DFT results

2×1 reconstruction of the clean Si(001) surface, reaction C2H2(g) → C2H2* (addition to dangling bonds; one C atom bonds to each site) at neighbouring atoms of two dimers in one row (bare Si and bare Si), 2.36 nm² cell / HSE06-D3(BJ)//r2SCAN+rVV10 (remark: not checked against measurements) / ΔE_ads before reaction (negative if bound) -0.74 eV